compound & system & functional & remark & E_form (ref. H2O(g), CH4(g), H2(g)) [eV] \\
\hline
COOH adsorbed on Ru(0001) precovered with 1.3 chd per nm² & 1.59 nm² cell, chd: 1,3-cyclohexadiene & optB88-vdW//rev-vdW-DF2 & the same calculation in rev-vdW-DF2 missed its lab check on clean surfaces; the search may have missed a lower arrangement of the layer & 0.89 \\